Computed values

Formula & Symmetry & Case & Theory & Remark & Result \\
\hline
YSc2N3 & P-3m1 & -2% biaxial strain in the (10-10) plane & CHGNet 0.3.0 (machine-learned potential) & - & cell volume per atom 12.4 Å³ per atom \\
ordered Ta$_{0.2}$Nb$_{0.8}$N & P$\bar{6}$m2 & - & DFT-PBEsol & - & DOS within ~0.2 eV of E$_{F}$ 0.100 states/eV per atom \\
MoHg$_{7}$ & Fm$\bar{3}$m & - & DFT-PBEsol & - & cell volume per atom 20.4 Å³ per atom \\
WSiC$_{2}$ & R3m & - & PET-OMat-S (machine-learned potential) & - & ΔH$_{f}$ 0.27 eV/atom \\
ZrPtSi$_{2}$ & Pmc2$_{1}$ & +2% strain along the [010] axis, no transverse cell relaxation & DFT-PBEsol & - & mean NN distance 2.562 Å; minimum first-shell distance around Si 2.462 Å; longest center-to-vertex distance in the Si coordination polyhedron 3.050 Å \\
La$_{2}$Zr$_{2}$O$_{7}$ pyrochlore & - & +4.5% strain along the [001] axis, no transverse cell relaxation & RPBE & doubtful & effective mass of electrons 2.61 m_e \\
WTaSTe3 & P3m1 & at 6 GPa & vdW-DF-C09 & - & cell volume per atom 21.5 Å³ per atom \\
CdIn$_{2}$GeO$_{6}$ & P$\bar{6}$m2 & - & DFT-r2SCAN & - & cell volume per atom 13.1 Å³ per atom \\